Calculated properties

## Pt-Hg-Sn compound PtHgSn (space group F-43m, no. 216), substitutional Ga on the Pt site, 1 in every 8 substituted
PBEsol results
N(E) within ~0.4 eV of EF: 0.388 states/eV per atom

## NbWSSe3 (space group P3m1, no. 156), neutral W-on-Se antisite (site 2 of 3), 24 atoms per supercell
rev-vdW-DF2 results
N(E) within ~0.4 eV of EF: 0.555 states/eV per atom